{"formula": "low-density amorphous InGaZnO₄ (4.75 g/cm³)", "case": "O atom (neighbours Zn at 1.91 Å (which has 3 O), In at 2.10 Å (5 O), In at 2.10 Å (4 O); 2.87 Å from the defect) at an O vacancy (charge 0; the missing O was bonded to 2 In, 1 Ga and 1 Zn; nearest metals Zn at 1.8 Å, Ga at 1.9 Å, In at 2.6 Å, In at 2.6 Å and Ga at 3.3 Å)", "xc": "r2SCAN", "remark": "not checked against measurements; a learned potential made the glass; with the core hole its sign may differ", "ΔEB(O 1s, initial state) with respect to the pristine-film O average [eV]": 0.51, "initial-state ΔBE(O 1s) vs. the same atom without the defect [eV]": 0.54}